DFT-PBEsol predicts that a Co-on-Ni substitution (site 2 of 2) in Pd₅Ni₃ (#123) (with 16.7% cobalt) has a density of states within about 0.4 eV of the Fermi level of 1.415 states/eV per atom, a spin polarisation near the Fermi level of -55.01 %, a net spin moment of the cell of 9.268 μB and a largest spin moment on one atom of 2.068 μB.